First-principles data

[HSE06-D3(BJ)//r2SCAN+rVV10 with a ωB97M-V cluster correction] amorphous SiO2 with 1.4 × 10¹⁴ free OH groups/cm², etch step (*O)2SiF2 + HCl(g) → (*O)SiClF2 + *OH (HCl breaking the Si-O back bond; once the site has reacted with 1 HF), at the Si that starts bonded to F at 1.58, F at 1.58, O at 1.59 and O at 1.60 Å, whose 1.60 Å bond breaks, 1.45 nm² cell (remark: r2SCAN+rVV10 missed its lab check on barriers; one patch of a glass that a learned potential made; one site of one small amorphous model; the surface is metastable, as it has a lower form): activation barrier relative to the adsorbed reactants = 1.29 eV, transition state energy ETS referenced to the free reactants = 0.95 eV, reverse activation energy = 0.76 eV, effective barrier (largest energy rise from an earlier to a later state along the pathway) = 1.29 eV
[ωB97M-V//r2SCAN+rVV10 with a CCSD(T) cluster correction] H-saturated Si(100)-(2×1) dimer surface, one H per dimer atom, reaction Si-H* + SiMe3(OEt) → Si-SiMe3* + EtOH (ligand exchange on a hydrogen-ended surface), 1.18 nm² cell (remark: not checked against measurements): activation barrier relative to the adsorbed state = 2.11 eV, relative energy of the transition state (zero = separated reactants) = 1.64 eV, Eb,rev referenced to the adsorbed products = 1.39 eV, effective energy barrier including the desorption step (largest climb from any state to any later state) = 2.11 eV